First-principles data

formula & symmetry & method & remark & result \\
\hline
LiMgBN$_2$ & I$\bar{4}$m2 & HSE06 hybrid DFT & - & ΔH$_f$ -1.0 eV/atom \\
Y$_2$CH$_2$ & P$\bar{3}$m1 & r2SCAN meta-GGA & - & ΔH$_f$ -0.7 eV/atom \\
titanium vanadium beryllium carbide Ti$_2$V$_2$BeC$_4$ & P3m1 & DFT-LDA & - & cell volume per atom 9 Å³/atom \\
ordered K$_{0.2}$Na$_{0.8}$Cl & I4/m & G0W0 with the Bethe-Salpeter equation (from r2SCAN) & - & calculated optical bandgap at the G0W0/BSE level 7.62 eV; lowest direct exciton energy (G0W0+BSE) 7.62 eV; calculated E$_b$ of the optical-gap exciton 0.98 eV \\
cesium samarium copper selenide CsSm$_2$CuSe$_4$ & Cmcm & HSE06 hybrid DFT & 4f levels left out & calculated minimum direct band gap 1.80 eV \\
AcOI & P4/nmm & an optimally tuned hybrid (PBE-based) & - & optimally tuned short-range exact-exchange fraction 46.0 %; spread Ω of the Wannier function used in the optimal tuning 2.54 Å² \\
sodium hexachlorohafnate & P$\bar{3}$1m & HSE06 hybrid DFT & - & calculated band gap 5.5 eV \\
Pb2CdO2I2 & C2/m & r2SCAN+rVV10 & - & ω$_{max}$(Γ) without LO-TO splitting 427 1/cm; dominant Raman peak position (120–400 cm⁻¹ window) 125 1/cm; Raman scattering efficiency of the strongest peak in the 120–400 cm⁻¹ range 634.2 10⁻⁹ per cm and steradian; total Raman scattering efficiency in the 120–400 cm⁻¹ range (excluding LO modes) 842.2 10⁻⁹ per cm and steradian; integrated intensity of the strongest Raman peak between 120 and 400 cm⁻¹ relative to the whole spectrum 20 % \\